{"compound": "cubic Cd3ZnTe4", "space_group": "Pm-3m", "method": "r2SCAN meta-GGA", "remark": "doubtful: the cell and its end members may not have kept one structure", "mixing enthalpy with respect to Fm-3m CdTe and Fm-3m ZnTe [meV atom⁻¹]": 24.23}